Simulation summary

Al2InGaP4 (P-42m) by DFT (PBEsol) -> electron effective mass 0.20 electron masses
YInN2 (P3m1) by DFT (PBEsol) -> electron effective mass 0.13 electron masses
Zn2SnSiN4 (Pc) by PBE+D3(BJ) -> electron effective mass 0.20 electron masses
ScGa₂AlO₆ (R3) by WC -> electron effective mass 0.36 electron masses
ordered ThSi₀.₅Ge₀.₅O₄ (I4̄m2) by DFT (PBEsol) -> electron effective mass 0.67 electron masses
boron nitride (P6̄m2), 2D form, layer count 2 by DFT-LDA (remark: doubtful) -> electron effective mass 0.50 electron masses
ZrGe₂Si₃N₈ (Pm) by DFT-LDA -> electron effective mass 0.85 electron masses
ordered Cd₀.₇₅Zn₀.₂₅Se₀.₅Te₀.₅ (Cmm2) by PBE+D4 -> electron effective mass 0.06 electron masses
TlBiF₄ (P4̄2₁m) by DFT (PBE) -> electron effective mass 0.88 electron masses
BaSrF2Cl2 (Imma) by DFT-LDA -> electron effective mass 0.57 electron masses
WMoS2Te2 (Cm), sheet, 1 layer by r2SCAN+D3(BJ) -> electron effective mass 0.47 electron masses
InGa₅P₃As₃ (Cm) by DFT (PBEsol) -> electron effective mass 0.08 electron masses
2H-tin disulfide, 2D form, layer count 2 by revPBE+D3(BJ) -> electron effective mass 0.41 electron masses
Al2Ga2MgZnO8 (Imm2) by r2SCAN meta-GGA -> electron effective mass 0.33 electron masses
ordered Al₀.₇₅Ga₀.₂₅As₀.₅Sb₀.₅ (Pmm2) by DFT (PBEsol) (remark: doubtful) -> electron effective mass 0.08 electron masses
rhombohedral bismuth selenide by GLLB-SC -> electron effective mass 0.14 electron masses; vs expt.: electron mass 0.16 m_e (density-of-states, from transport, extrapolated to band edge)
CsKPO₃F (Pnma) by DFT (PBEsol) -> electron effective mass 0.47 electron masses
zinc metatitanate (C2/m) by PW91 (remark: doubtful) -> electron effective mass 0.92 electron masses
lithium carbonate (C2/m) by r2SCAN+D3(BJ) -> electron effective mass 1.73 electron masses
ordered SnS₀.₅Se₀.₅ (Amm2), 2D form, layer number N = 1 by DFT-LDA -> electron effective mass 0.13 electron masses
ordered PbS₀.₈Se₀.₂ (C2/m) by r2SCAN meta-GGA (remark: doubtful) -> electron effective mass 0.17 electron masses
LaY3Al4O12 (Im-3m) by r2SCAN meta-GGA -> electron effective mass 0.50 electron masses
cadmium tin phosphide chalcopyrite by RPBE (remark: doubtful: the gap is so narrow that the bands may be inverted) -> electron effective mass 0.03 electron masses; vs expt.: electron mass 0.036 m_e (chalcopyrite, 300 K)
Al3GaH12 (R-3m) by DFT (PBE) -> electron effective mass 0.45 electron masses
ordered CaW₀.₅Mo₀.₅O₄ (I4̄) by RPBE (remark: doubtful) -> electron effective mass 4.01 electron masses
copper(I) iodide (P3m1), 2D form, layer count 3 by r2SCAN+D3(BJ) -> electron effective mass 0.31 electron masses
Ca₃SnTa₄O₁₄ (R3̄m) by SCAN -> electron effective mass 0.73 electron masses
ZrGeSi₂N₄O₂ (P1) by DFT (PBEsol) -> electron effective mass 1.37 electron masses
ordered Mg₀.₅Cd₀.₅ZnSiO₄ (C2/m) by PBE+D3(BJ) -> electron effective mass 0.31 electron masses
ordered Mg₀.₂₅Zn₀.₆₂₅Cd₀.₁₂₅O (P1) by r2SCAN+rVV10 -> electron effective mass 0.23 electron masses
YLuS₃ (R32) by r2SCAN meta-GGA -> electron effective mass 0.91 electron masses
BaSr₂Ti₃O₉ (P3̄m1) by r2SCAN meta-GGA -> electron effective mass 0.62 electron masses